## amorphous SiO2 with 4.1 OH per nm², surface O atom (bonded to Si, and to Si of the adsorbate; 0.4 Å below the adsorbate-free surface's top heavy atom) beside the adsorbed product of the step O-H* + Si2Cl6 → O-Si(SiCl3)Cl2* + HCl (SiCl3 = trichlorosilyl), coverage 0.69 per nm²
r2SCAN ΔSCF on r2SCAN+rVV10 geometries results
remark: its lab check passed, but had no case like this; one small patch, and a learned potential made the glass; the surface is metastable, as it has a lower form; the product may have lower forms
O 1s core-level binding energy (CLBE, from the surface's pre-adsorption vacuum level, aligned to one measured peak): 538.29 eV
oxygen 1s core-electron binding energy shift (ΔCEBE) from the same level in the substrate: 0.09 eV
O 1s BE shift from the substrate line (initial-state part only): 0.25 eV
final-state relaxation term in BE(O 1s) − BE(substrate O 1s): -0.16 eV

## pristine ($\bar{1}$11) facet of m-HfO$_2$, surface O atom (bonded to H and 2 Hf; 0.1 Å above the adsorbate-free surface's top heavy atom) beside reacted hexafluoroacetylacetone (enol) (split into C5HF6O2 (on Hf) and H (on O)), coverage 0.76 per nm²
HSE06 ΔSCF on r2SCAN+rVV10 geometries results
remark: its lab check passed, but had no case like this; other products may be lower
O 1s core-level binding energy (CLBE, from the surface's pre-adsorption vacuum level, aligned to one measured peak): 537.11 eV
oxygen 1s core-electron binding energy shift (ΔCEBE) from the same level in the substrate: 1.62 eV